Simulation summary

Calculations on Pd3Au3In (space group R-3m, rhombohedral) with r2SCAN yield an ε1 at 633 nm of -8.7 and a dielectric loss factor ε″ at 633 nm wavelength of 17. Calculations on CuAg5 (space group P4/mmm) with r2SCAN yield an ε1 at 633 nm of -16 and a dielectric loss factor ε″ at 633 nm wavelength of 1.5.